DFT results

| formula | space group | case | theory | remark | result |
|---|---|---|---|---|---|
| ZrCp(NMe2)3 adsorbed on bare monoclinic ZrO2(-111) | - | intact molecule, surface coverage 0.75 nm^-2 | r²SCAN+rVV10 | - | Bader charge on the adsorbate (net, positive for electron loss) 0.08 e; adsorption-induced vacuum level shift -1.04 eV |
| a-InGaZnO4 obtained at a quenching rate of 270 K ps⁻¹ | - | O atom (bonded to 2 In, 1 Ga and 1 Zn; 2.93 Å from the defect) at interstitial H (charge -1; as H on metal; nearest metals Zn at 1.6 Å, In at 1.9 Å, Zn at 2.9 Å, In at 3.1 Å and Ga at 3.2 Å) | LAK on r²SCAN geometries | such values missed their lab check; a learned potential made the glass; usually not the lowest form at this charge; the sign means little, as η is near 1 | ¹⁷O quadrupolar coupling constant C_Q 1.65 MHz |
| Pt-Al compound Pt2Al | Pnma, orthorhombic | r2SCAN cell and atomic positions, with c > a > b | DFT (r2SCAN) | - | ballistic-limit conductance per cross-sectional area, current crossing the (111) plane 0.474 ×10¹⁵ S/m² |
| CoCl2(10-14) with one added CoCl2 unit | - | reaction Co* + Cl* + Hacac(g) → Co(acac)* + HCl(g) at the added Co atom (originally bonded to 4 Cl), 1.49 nm^2 surface supercell | r²SCAN+rVV10 | not checked against measurements | ΔE_rxn for the ligand-uptake step -0.78 eV |
| the second transition state in the aqueous cleavage of the B-O bond of BF2-OSi(OH)3 (a cluster model of borosilicate glass) by acid hydrolysis with H3O⁺ | - | 3 further explicit waters, etchant at 1 mol/L, associative path; at this point: H transfer | ωB97M-V/SMD//B3LYP-D4 | - | WBI(B–O_leaving) 0.68; IAO charge on the central B atom 1.05 e; charge of the departing O atom in the intrinsic atomic orbital basis -0.83 e |
| gas-phase reaction CH3N(CH3)CH2CH2NCH2 → CH3N(CH2)CH3 + CH2NCH2 | - | - | a collision-limit estimate on ωB97M(2)//PBE0-D3(BJ) with Lindemann falloff | not checked against measurements | log k upper limit (base 10, k in s⁻¹) at 300 °C and 100 Pa N2 -6.7 |
| MoF6 adsorbed on fluorinated β-Ga2O3(010), with 2.9 terminal F and 8.7 bridging F per nm² | - | coverage 0.73 per nm², intact | r²SCAN+rVV10 | the surface is metastable, as it has a lower form | distortion energy of the surface on adsorption 1.15 eV; E_def(adsorbate) 1.91 eV; interaction energy of the deformed adsorbate and surface -4.18 eV; Ec^nl contribution to E_ads -0.38 eV |
| Mo thermal ALD on Mo(110) with MoCl4 as the precursor and H2 as the co-reactant | - | doses: 10 Pa for 2 s then 100 Pa for 10 s, with 5 s purges | a mean-field microkinetic model on RPBE//rev-vdW-DF2 (worse than guessing on published processes) | this model missed its lab check | bottom of the ALD process temperature window, scan of 50–400 °C 350 °C; atomic layer deposition window, upper temperature (scanned 50–400 °C) 350 °C |
| clean Ru(0001) | - | one impact of a neutral 5 eV H atom, incident perpendicular to a 0 K slab, targeted 0.1 Å from the uppermost Ru atom, undeflected path passing 0.10 Å from a top Ru atom and 1.48 Å from one 2.0 Å below the top | r²SCAN molecular dynamics | not checked against measurements; one trajectory, not a mean; leaves out the loss to the electrons, which may be larger | H reflection angle (from the surface normal) 13 degrees; angular deflection of the scattered hydrogen from its initial direction 167 degrees |
| reaction AlH2(acac)* → AlH2* + acac* on Al-terminated RuAl(100) | - | acac: acetylacetonate | rev-vdW-DF2 | this method puts whole depositions too far uphill | reaction energy for separately adsorbed reactants and products 1.06 eV |
| aqueous cleavage of the Si-C bond of Si(OH)3-C≡CH (a cluster model of a low-k film, as made or after a plasma) by acid hydrolysis with H3O⁺ | - | 3 extra explicit H2O, [etchant] = 1 M, associative alternative to the lowest pathway found | ωB97M-V/SMD//B3LYP-D4 | this method missed its lab check; probably too high, as the hydronium must stay beside the bond | activation free energy at 25 °C (largest rise from the reactants or any earlier minimum) 153.0 kJ mol⁻¹ |
| α-Al2O3 | R-3c | C on O's site next to La on Al's site, charge 0, C1 symmetry, local vibrational mode: the 2nd highest of 2, mainly a stretch of Al-C | DFT (r2SCAN) | may lie within the host's longitudinal optical band | proportion of the vibrational mode's kinetic energy localised on the carbon of the defect 0.34; mode kinetic energy fraction on Al at 1.90 Å from the defect C atom (higher value of 2 such neighbors) 0.18; kinetic energy distribution (KED) fraction for one oxygen atom in the vicinity of the defect 0.09; fraction of the mode's kinetic energy on an Al atom 1.90 Å from the defect's C (smaller fraction of 2 such atoms) 0.02; vibration angle of the defect's C atom with respect to the c-axis 63 degrees |